Computed values

RaSr3Zr4O12 [I4mm] | r2SCANh | energy of formation: -3.56 eV per atom
Pt2GaSb [Pmn21] | r2SCAN+rVV10 (remark: with spin-orbit coupling) | energy above competing phases: 59 meV/atom
BaAu4Al4 (310) surface [I4/m] | r2SCAN | surface energy: 0.95 J/m²
perovskite MnVO3 [Pnma] | r2SCAN | density: 5.21 g/cm³ | energy above competing phases: 53 meV/atom | cohesive energy: 5.64 eV/atom | states at Fermi level: 0.26 per eV per atom
CaCu3Ga2 [P6/mmm] | r2SCAN | volume: 15.9 Å³ per atom
Cu2Ga2TeSe3 [C2] | derived from AMSET without the carriers' screening of phonons (r2SCAN's bands fitted to HSE06's, with spin-orbit coupling), and from the phonons' Boltzmann equation (r2SCAN) | peak figure of merit with holes at 900 K for the lattice scaled from 300 K: 0.81
Na2Y2O(BO3)2 [P21/c], temperature: 300, mass of: Na, mass: 3.0 | Boltzmann equation in r2SCAN, with Na's mass set to 3 | lattice thermal conductivity in its worst direction at 300 K by the Boltzmann equation in r2SCAN, with one element's mass changed: 1.44 W/(m K) | mean lattice thermal conductivity with one isotope of each element at 300 K by the Boltzmann equation in r2SCAN, with one element's mass changed: 2.09 W/(m K) | mean width of the phonons, as a share of their frequency, at 300 K by the Boltzmann equation in r2SCAN, with one element's mass changed: 4.32 % | share of the lattice thermal conductivity that is tunnelling between modes at 300 K by the Boltzmann equation in r2SCAN, with one element's mass changed: 27.27 % | share of the heat-carrying phonons' scattering that is by four-phonon collisions at 300 K by the Boltzmann equation in r2SCAN, with one element's mass changed: 16.2 % | free path beyond which half of the heat is carried at 300 K by the Boltzmann equation in r2SCAN, with one element's mass changed: 16.4 nm
La6Rh3Pd [R3] | r2SCAN | density: 7.70 g/cm³ | energy above competing phases: 21 meV/atom | cohesive energy: 5.09 eV/atom | states at Fermi level: 0.81 per eV per atom
MgGa2Te4 (211) surface [I-4] | r2SCAN | surface energy: 0.40 J/m²
TiFeCoAl [F-43m] | r2SCAN | lattice thermal conductivity in its best direction at 300 K by the Boltzmann equation in r2SCAN: 71.97 W/(m K)
RbY(SeO3)2 [Pnma] | r2SCAN | density: 4.04 g/cm³ | energy above competing phases: -35 meV/atom | cohesive energy: 4.63 eV/atom
Ti2Sn3O10 (110) surface [Cmm2] | r2SCAN | surface energy: 1.23 J/m²
Li2HgBi [I4/mmm] | r2SCAN+rVV10 | density: 8.63 g/cm³ | energy above competing phases: 1 meV/atom | cohesive energy: 2.05 eV/atom | states at Fermi level: 0.16 per eV per atom
CdInAlS4 [I-4] | r2SCAN+rVV10 | energy of formation: -0.96 eV per atom
TlZnGaO4 [R3m] | an optimally tuned hybrid with spin-orbit coupling | computed band gap: 2.39 eV
Y3SiS2 [Immm] | r2SCAN | net moment: 0.00 μB per atom
Pr3GaSe2 [C2/m], temperature: 300 | Boltzmann equation in r2SCAN | mean width of the phonons, as a share of their frequency, at 300 K by the Boltzmann equation in r2SCAN: 0.51 %
beta-NaFeO2-type MgSiN2 | AMSET without the carriers' screening of phonons (r2SCAN's bands fitted to HSE06's, with spin-orbit coupling) | share of polar phonons in the pure crystal's scattering of holes at 600 K: 79 % | ratio of the best axis's peak power factor with holes at 600 K by AMSET to the worst axis's at that doping: 3.7 | peak power factor with holes at 600 K by AMSET along the best axis: 11.4 μW/(cm K²) | conductivity with 10¹⁹ holes per cm³ at 600 K by AMSET: 6 S/cm | mobility with 10¹⁹ holes per cm³ at 600 K by AMSET: 4 cm²/(V s)
CuPt2S4 [P2/m] | r2SCAN | bulk modulus: 101 GPa
Sr2Ga2O5 [Pbca] | HSE06 (remark: without LO-TO splitting) | top optical phonon: 764 cm⁻¹
wurtzite CdS [P63mc] | r2SCAN | largest acousto-optic figure of merit for longitudinal sound: 6.24 10⁻¹⁵ s³/kg | largest Brillouin figure n⁷p²/ρv: 20.7 10⁻⁹ m² s/kg | change of the mean refractive index with pressure: -2.29 10⁻³ per GPa | largest stress-optic coefficient: 27.09 per TPa
eta-Hf3N2 [R-3m], spin-orbit: if heavy | the Boltzmann equation for a metal (r2SCAN, scaled by Ziman's formula, with PBEsol's spin-orbit correction) | phonon-limited resistivity at 77 K by Ziman's formula: 3.82 μΩ cm
SrHfGeO5 [C2/c] | PBE0 | volume: 14.1 Å³ per atom
GaAl3Sb4 [P-43m] | HSEsol | computed band gap: 1.09 eV